Ba3La4O9 (space group R3) was studied in r2SCAN, where its mean atomic volume equals 20 Å3/atom.

Within MS0, Zr2Sn (space group I4/mcm) is found to have a mean atomic volume of 23 Å3/atom.

Within PBEsol, Lu4CNO2 (space group I4/mmm) is found to have a mean atomic volume of 13 Å3/atom.

Ti2GeN (space group P63/mmc) was studied in WC, where its mean atomic volume equals 13 Å3/atom.